monoclinic CrBa$_2$F$_6$ (No. 14) was studied in r2SCAN+U, where its antiferromagnetic-to-paramagnetic transition temperature equals 1.0 K, its molecular-field ordering temperature equals 1.5 K, its asymptotic Curie temperature equals -1.0 K, its magnon bandwidth W equals 0.21 meV, its highest magnon speed equals 0.12 km/s and its smallest spin wave velocity equals 0.07 km/s. Within r2SCAN meta-GGA, triclinic Al$_2$Zn$_2$Ag$_3$ (No. 2) is found to have a Re ε$_r$ at 633 nm wavelength of -21 and an Im(ε) at 633 nm of 24. AuTi5N4 (R-3m, rhombohedral) was studied in r2SCAN meta-GGA, where its unscreened Drude ħω_p equals 3.92 eV, its smallest eigenvalue of the unscreened plasma frequency tensor equals 2.81 eV, its lowest plasmon energy equals 12.62 eV, its localized surface plasmon resonance quality factor −ε$_1$/ε$_2$ at 633 nm equals 0.93, its solar absorptance α$_s$ (opaque) equals 34 % and its daylight transmission at 10 nm thickness equals 37 %. Within r2SCAN+U+rVV10, monoclinic CrGdI$_6$ (No. 5) is found to have an absolute value of the nuclear quadrupole coupling constant of chromium of 2.05 MHz and a highest zero-field quadrupole resonance frequency of the Cr nuclei of 1.05 MHz. Within r2SCAN+rVV10, rhombohedral Pu$_3$K$_4$SbS$_8$ (No. 166) is found to have a modulus of the Pu atomic spin moment with SO coupling of 4.57 μ_B and a total spin moment M$_{spin}$ with spin–orbit coupling (SOC) of 14.55 μB per formula unit. Within r2SCAN meta-GGA, monoclinic Mn$_2$WV$_6$ (No. 12) is found to have a shear modulus of 72.4 GPa, an E-modulus of 197 GPa, a negative ratio of transverse to axial strain of 0.36, a D$_{calc}$ of 8.63 g/cm³, a bulk modulus of 233 GPa and a universal anisotropy index A^U of 0.87. orthorhombic Ga$_3$NiBa$_4$ (No. 25) was studied in r2SCAN meta-GGA, where its ε$_2$^inter(0.5 eV) equals 47, its ε$_2$^inter(0.75 eV) equals 24, its ε$_2$^inter(1 eV) equals 18, its ε$_2$^inter(1.25 eV) equals 17, its ε$_2$^inter(1.5 eV) equals 14 and its ε$_2$^inter(2 eV) equals 14. Within r2SCAN meta-GGA, tetragonal Zn$_3$RhZr$_4$ (No. 123) is found to have an ε$_2$^inter(0.5 eV) of 49, an ε$_2$^inter(0.75 eV) of 38, an ε$_2$^inter(1 eV) of 38, an ε$_2$^inter(1.25 eV) of 37, an ε$_2$^inter(1.5 eV) of 28 and an ε$_2$^inter(2 eV) of 23. Within r2SCAN meta-GGA, Ca2Pd3PtSi4 (P-4m2) is found to have a density of states at the Fermi level of 0.42 per eV per atom. Within r2SCAN shifted to the HSE06 gap, orthorhombic PtLi$_2$S$_2$ (No. 71) is found to have a refractive index n (λ → ∞) of 2.58, a high-frequency relative permittivity of 6.67, a real refractive index (589 nm) of 2.81, a double refraction at long wavelengths of 0.640, an optical anisotropy Δn (589 nm) of 0.776 and an energy at which direct absorption first reaches 1 per micrometre of 2.72 eV. Within r2SCAN meta-GGA, the 237Np Mössbauer spectrum of trigonal NpLi$_2$N$_2$ (No. 164) is found to have a δ$_{IS}$ (Np, rel. to NpAl$_2$) of -10 mm/s. Ca2BiMnO6 (P21/m) was studied in r2SCAN+U, where its second-order elastic constant C$_{11}$ equals 201 GPa, its second-order elastic constant C$_{12}$ equals 84.2 GPa, its second-order elastic constant C$_{13}$ equals 96.0 GPa, its second-order elastic constant C$_{22}$ equals 234 GPa, its second-order elastic constant C$_{23}$ equals 96.4 GPa and its second-order elastic constant C$_{33}$ equals 246 GPa. triclinic FeNi$_3$Y$_4$O$_{12}$ (No. 2) was studied in r2SCAN+U, where its logarithmic volume derivative of the magnetic moment equals 0.42 and its bulk modulus equals 182 GPa. Within r2SCAN+U, trigonal USrCsCl$_6$ (No. 163) is found to have a magnetic moment at the U site of 2.72 μ_B. Within r2SCAN meta-GGA, tetragonal Ru$_5$CrTa$_2$B$_2$ (No. 127) is found to have a density of states at the Fermi level of 0.35 per eV per atom. W3Mo5 (Pmm2) was studied in r2SCAN meta-GGA, where its bulk modulus equals 290 GPa.